Q: What does LDA give for luzonite-type In0.25Ga0.75N (remark: doubtful: it includes the strain energy of another functional's geometry)?
A: The mixing energy relative to GaN and InN in the F-43m structure is 30.35 meV per atom.